Calculated properties

Ba1 Cu1 Sb1 Se3 [P2₁/m, no. 11] by hybrid DFT (HSE06) => ΔH_f -0.94 eV/atom
Ag1 Br3 [R-3m, no. 166] by PET-OMat-S+D3(BJ) (machine-learned potential) => ΔH_f -0.43 eV/atom
Ba2 H6 Mg1 [P-3m1, no. 164] by hybrid DFT (HSE06) => ΔH_f -0.52 eV/atom
Pb2Sn2MgCdSe6 [C2] by DFT (PBEsol) => ΔH_f -0.58 eV/atom